First-principles data

With r2SCAN+rVV10//rev-vdW-DF2, we obtain for Pt(MeCp)(CH3)3 adsorbed on Si-terminated PtSi(011) (axes b < a < c) precovered with 3.8 N(CH3)2 per nm² (1.58 nm² surface supercell) (remark: the same calculation in rev-vdW-DF2 missed its lab check on clean surfaces; it binds differently on the clean surface) a change in adsorption energy from the clean surface (positive if weaker) of 0.66 eV.

Calculations on the aqueous cleavage of the Si-Si bond of Si(GeH3)(SiH3)(OH)-SiH3 (a cluster model of SiGe) by HF (3 further explicit waters, etchant at 1 mol/L, associative path) with ωB97M-V/C-PCM//B3LYP-D4 (remark: this method missed its lab check) yield a Gibbs energy of the reactant complex relative to the separated reactants (25 °C) of 22.3 kJ/mol, a Gibbs energy of the first transition state relative to the separated reactants (Si-F forms and 2 H transfers, 25 °C) of 64.8 kJ/mol, a Gibbs energy of the intermediate relative to the separated reactants (adduct, 25 °C) of 58.0 kJ/mol, a Gibbs energy of the second transition state relative to the separated reactants (Si-Si breaks and 2 H transfers, 25 °C) of 105.1 kJ/mol and a Gibbs energy of the product complex relative to the separated reactants (25 °C) of -84.4 kJ/mol.

With r2SCAN on r2SCAN+rVV10 geometries, we obtain for intact adsorbed trimethyl(pyrrolidino)silane on Al2O3 (amorphous, 7.2 surface OH per nm²) (surface coverage 0.90 nm⁻²) (remark: one small patch, and a learned potential made the glass; the surface is metastable, as it has a lower form; a bond of the surface opens) a shift of the vacuum level by the adsorbate (relative to the adsorbate-free surface) of -0.97 eV.

With LAK on r2SCAN geometries, we obtain for an O atom (bonded to 2 In and 2 Zn; to 2 In and 1 Zn without the defect; 2.94 Å from the defect) at an O vacancy (charge 0; the missing O was bonded to 2 In and 1 Ga; nearest metals Ga at 1.6 Å, In at 1.9 Å, In at 2.6 Å, Zn at 2.7 Å and Zn at 2.9 Å) in amorphous mixed oxide of indium, gallium and zinc in the atomic proportions 2:1:1 (remark: such values missed their lab check; a learned potential made the glass) a quadrupole coupling C_Q of ¹⁷O of 2.82 MHz.

With LAK with a full core hole on r2SCAN geometries, we obtain for an O atom (of a hydroxyl; neighbours Ga at 1.98 Å (which has 5 O), In at 2.21 Å (5 O), In at 2.54 Å (6 O); H at 0.975 Å; 0.98 Å from the defect) at interstitial H (charge +1; as a hydroxyl; nearest metals Ga at 2.5 Å, In at 2.7 Å, In at 2.8 Å, Ga at 3.1 Å and In at 3.1 Å) in InGaZnO4 with an amorphous structure (broadening of 1 eV, energy axis shifted so the ZnO peak matches experiment) (remark: such values missed their lab check; a learned potential made the glass) an onset of the O K-edge absorption (where the cross-section reaches 0.25 Mb) of 534.06 eV, a centroid of the O K-edge absorption (over 528 to 548 eV) of 538.94 eV, a peak energy of the O K-edge absorption (1st of 2 peaks) of 536.1 eV and a peak energy of the O K-edge absorption (2nd of 2 peaks) of 543.7 eV.

With PBEsol with a finer k-mesh on r2SCAN+rVV10 geometries, we obtain for an MFM capacitor at V = 0 (film: Pca21 Hf0.5Zr0.5O2 (001), both electrodes: Mo (110)) (8 cation layers thick, ordered alloy, bcc Mo strained to match the film, abrupt interfaces, single domain, polarization relative to cubic fluorite, 1/2 extra N per outermost cation at the top interface, P pointing away from that interface) (remark: the same calculation in HSE06 missed its lab check) an electron barrier (interface that the polarization points away from) of 1.26 eV, an electron barrier (interface that the polarization points toward) of 1.29 eV, a hole barrier (interface that the polarization points away from) of 2.79 eV and a hole barrier (interface that the polarization points toward) of 2.76 eV.

Calculations on CH3C(CH2)N adsorbed on the Si-terminated CoSi2(111) surface with RPBE//rev-vdW-DF2 (remark: the same calculation in rev-vdW-DF2 missed its lab check) yield a formation energy (against CH4(g), NH3(g) and H2(g)) of 3.43 eV.

Calculations on an H atom (neighbours Zn at 1.68 Å (which has 3 O), Ga at 1.72 Å (4 O); nearest O at 2.44 and 2.45 Å) at interstitial H (charge -1; as H on metal; nearest metals Zn at 1.7 Å, Ga at 1.7 Å, Zn at 3.1 Å, Ga at 3.2 Å and Zn at 3.2 Å) in non-crystalline Ga-Zn oxide of metal composition Ga:Zn = 5:1 with r²SCAN (remark: such values missed their lab check, which had only other elements; a learned potential made the glass; usually not the lowest form at this charge; includes a lasting rearrangement of the glass) yield a quadrupole coupling C_Q of ²H of 0.078 MHz and a field-gradient asymmetry η of 0.18.